With rev-vdW-DF2, we obtain for Zn2AsPSe6 [P31m] a net magnetic moment μ of 0.00 μB/atom. Calculations on Ca2ZnSi3 [P-6m2] with r2SCAN yield a volumetric mass density of 3.05 g/cc, a formation energy with respect to competing phases of 59 meV/atom, an E_coh of 3.71 eV atom⁻¹ and a density of states at the Fermi level of 0.31 per eV per atom.